Calculated properties

ordered Ga<sub>0.5</sub>Al<sub>0.5</sub>As (P3m1)
functional: PBE
m<sub>e</sub>*: 0.06 m₀

HfZrTiN3 (P3m1), -1.2% biaxial strain in the (0001) plane
functional: r2SCAN
volume per atom: 11 Å³/atom

Ta<sub>2</sub>Se<sub>5</sub> (C2/m)
functional: LAK
remark: doubtful
electronic DOS in a window of about ±0.2 eV centered on the Fermi energy: 0.053 states/eV per atom

LiZr<sub>2</sub>NiIn (Cmmm)
functional: MACE-MPA-0 (machine-learned potential)
remark: without LO-TO splitting
highest Γ-point phonon frequency: 414 1/cm

Co2PdPtCu4 (P4mm), -0.75% biaxial strain in the (001) plane
functional: PBE
lattice constant a: 2.663 Å
c-axis lattice parameter: 14.29 Å
mass per unit volume: 11.04 g/cc
⟨d<sub>NN</sub>⟩: 2.559 Å
shortest bond length from Pt to its first coordination sphere: 2.605 Å
longest Pt bond length in the first coordination shell: 2.695 Å

B2 AlRh (Pm-3m)
functional: PBE
Hill-averaged Poisson ratio: 0.299
longitudinal sound velocity v<sub>l</sub> (polycrystalline): 6.304 km/s
polycrystalline shear wave velocity: 3.376 km/s
elastic Debye temperature θ<sub>D</sub>: 470.9 K

Pb<sub>2</sub>Ir<sub>2</sub>O<sub>5</sub> (P4/mmm)
functional: MACE-MPA-0 (machine-learned potential)
wavenumber of the lowest-lying optical phonon at the Brillouin zone centre (negative if imaginary): -195.4 1/cm

MgCd<sub>5</sub>S<sub>3</sub>Te<sub>3</sub> (Pm)
functional: PBE
lattice constant a: 7.603 Å
lattice parameter b: 4.406 Å
c-axis lattice parameter: 10.74 Å
mass per unit volume: 4.919 g/cc
⟨d<sub>NN</sub>⟩: 2.619 Å
lattice parameter β (conventional cell): 90.73 deg

ordered In<sub>0.75</sub>Ga<sub>0.25</sub>Te<sub>0.875</sub>S<sub>0.125</sub> (Amm2), +2% [100] uniaxial strain
functional: PBEsol
volume per atom: 29 Å³/atom

Nb<sub>3</sub>CrCN<sub>2</sub> (I4mm), at p = 6 GPa
functional: PBE
lattice constant a: 4.328 Å
c-axis lattice parameter: 8.574 Å
mass per unit volume: 7.668 g/cc
⟨d<sub>NN</sub>⟩: 2.086 Å
⟨d<sub>NN</sub>⟩ (Cr site, 5-fold coordination): 2.130 Å

In3Te4 (R-3m), +0.8% biaxial strain in the (0001) plane
functional: LDA
electronic DOS in a window of about ±0.2 eV centered on the Fermi energy: 0.260 states/eV per atom
E(ε) − E(0): 1.035 meV atom⁻¹
average in-plane normal stress (+ tensile, − compressive): 0.631 GPa

Ni<sub>2</sub>InSb (Immm), at p = 8 GPa
functional: PET-OMat-S (machine-learned potential)
wavenumber of the lowest-lying optical phonon at the Brillouin zone centre (negative if imaginary): 92.29 1/cm

Ba2SeS (P4/mmm), +3.6% biaxial strain in the (001) plane
functional: PBEsol
volume per atom: 36 Å³/atom

ordered Ge<sub>0.25</sub>Si<sub>0.75</sub> (C2), under biaxial strain of -3% in the (001) plane
functional: MACE-MPA-0 (machine-learned potential)
wavenumber of the lowest-lying optical phonon at the Brillouin zone centre (negative if imaginary): 82.21 1/cm

NaNbWO<sub>6</sub> (R3)
functional: SevenNet-0 (machine-learned potential)
remark: without LO-TO splitting
highest Γ-point phonon frequency: 954 1/cm

YCo<sub>4</sub>Ni (P-6m2)
functional: MACE-MPA-0 (machine-learned potential)
heat of formation: -0.1 eV atom⁻¹